Computed values

[r2SCAN] tetragonal hafnium niobium chromium nitride (Hf2Nb2CrN5) (#139), +2.4% biaxial strain in the (001) plane: D(E) averaged from about 0.2 eV below to about 0.2 eV above EF = 0.389 states/eV per atom, degree of spin polarisation around EF = 2.24 %, maximum local spin moment = 3.045 Bohr magnetons